Calculated properties

bare W(110), reaction TaCl5 → TaCl4* + Cl* at a full inhibitor layer of aniline (bound by aniline → C6H6N* + ½ H2; 2.0 per nm²), 1.48 nm² cell
functional: r2SCAN+rVV10
remark: the inhibitors move aside, over an unknown barrier
transition-state Bader charge of the reacting Ta atom: 2.32 e
transition-state Bader charge of the reacting Cl atom: -0.67 e

hydroxylated α-cristobalite SiO2(101) with 4.9 single silanols per nm², reaction O-TaCl4* + SiH4 → O-TaHCl3* + SiH3Cl (ligand swap with a co-reactant; following O-H* + TaCl5 → O-TaCl4* + HCl; the grafted Ta is bonded to one O and one OH of the surface), 1.63 nm² cell
functional: r2SCAN+rVV10
transition-state Bader charge of the reacting Ta atom: 2.67 e
transition-state Bader charge of the reacting Cl atom: -0.67 e
transition-state Bader charge of the reacting Si atom: 2.78 e
transition-state Bader charge of the reacting H atom: -0.60 e

bare Mo(110), reaction TaCl5 → TaCl4* + Cl* at a full inhibitor layer of butanethiol (bound by BuSH → C4H9S* + ½ H2; 5.9 per nm²), less one molecule per cell,, 1.54 nm² cell
functional: r2SCAN+rVV10
transition-state Bader charge of the reacting Ta atom: 1.54 e
transition-state Bader charge of the reacting Cl atom: -0.60 e